Calculations on Na substituting for Zr (9-fold site) in Ga5Zr3 (Cmcm) (sublattice concentration 1/12) with vdW-DF2 yield a density of states within about 0.4 eV of the Fermi level of 0.466 states/eV per atom.
Calculations on Co substituting for Ni (site 3 of 3) in La2Ni3P4 (P-4m2) (1 in 12) with mBEEF (remark: doubtful: it includes the strain energy of another functional's geometry) yield a substitution energy of 0.63 eV.
Calculations on Ge substituting for Sb (site 5 of 7) in Al3In4Sb7 (Cm) (sublattice concentration 1/21) with PBEsol+D3(BJ) (remark: doubtful: it includes the strain energy of another functional's geometry) yield a substitution energy of 0.51 eV.
Calculations on N substituting for C in CTa (I4/mmm) (doped at 1 in 16, biaxially strained by -1.6% in the (001) plane) with PBEsol yield a density of states within about 0.4 eV of the Fermi level of 0.288 states/eV per atom.
Calculations on Mn2SiTa(110) (Fm-3m) (thickness t = 6.2 Å) with HISS yield a net moment of 0.92 μB per atom.
With r2SCAN, we obtain for CaIn4NaNi4 (P-1) a volume of 19.9 Å³ per atom.
With r2SCAN, we obtain for the neutral Si vacancy (site 4 of 4) in CGeSi2 (Pmc21) (32-atom supercell, elemental reference states) a defect formation energy of 1.93 eV.
Calculations on neutral interstitial H in AlGaN2 (P4/nmm) (cell size N_atoms = 32) with LDA yield a calculated widest gap near the Fermi level of 1.469 eV and a calculated gap between filled and empty levels of 0.000 eV.
With r2SCAN, we obtain for Ta substituting for Ti in Co3NiTi2 (R-3m) (sublattice concentration 1/8) (remark: doubtful: the cells may be in different spin or electronic states, so their differences needn't come from the stated change) a density of states within about 0.4 eV of the Fermi level of 0.972 states/eV per atom.
With r2SCAN+D3(BJ), we obtain for Ge substituting for In in As3Ga2In2P (Cmm2) (sublattice concentration 1/8) a calculated widest gap near the Fermi level of 0.448 eV and a calculated gap between filled and empty levels of 0.000 eV.
Calculations on K substituting for Ba (14-fold site) in Al3Ba3Ga2 (P63/mmc) (sublattice concentration 1/12) with rev-vdW-DF2 (remark: doubtful: it includes the strain energy of another functional's geometry) yield a substitution energy of 1.17 eV.
Calculations on K substituting for Ca in Al2CaO4 (P21/m) (sublattice concentration 1/4) with PBEsol (remark: doubtful: the moment doesn't fit the electron count, so bands are partly filled on this k-mesh) yield a reflectance at 589 nm of 5.175 %, a refractive index at 589 nm of 1.581, an extinction coefficient at 589 nm of 0.085, a refractive index at 193 nm of 2.171 and an extinction coefficient at 193 nm of 0.286.
With PET-OMat-S (machine-learned potential), we obtain for Sc substituting for Zr in Al5Ni2Zr (C2/m) (sublattice concentration 1/4) a substitution energy of 0.32 eV.
With SCAN+rVV10, we obtain for Si substituting for Ga in Ga2O9Sr3Ta (P-3m1) (sublattice concentration 1/4) (remark: doubtful: it includes the strain energy of another functional's geometry) a substitution energy of -4.48 eV.
With PBEsol, we obtain for Ta substituting for Lu in Co2Ge2Lu (I4/mmm) (sublattice concentration 1/5) a substitution energy of 2.47 eV.
With r2SCAN, we obtain for a neutral Al-on-Mg antisite (site 2 of 7) in Mg14AlSn (Amm2) (32-atom cell, from the pure elements) (remark: doubtful: the k-mesh, or the interpolation on it, may be too coarse) a defect formation energy of 0.19 eV.